Formula & Symmetry & System & Method & Result \\
\hline
PbHgS$_{2}$ & R3m & - & HSE06@PBE & calculated bandgap energy 1.56 eV \\
CdMnS$_{2}$ & Pmn2$_{1}$ & (100)-oriented surface, 6.1 Å film & PBE & mean NN distance 2.397 Å; slab thickness between the outermost nuclei 4.429 Å; min. internuclear distance 2.329 Å \\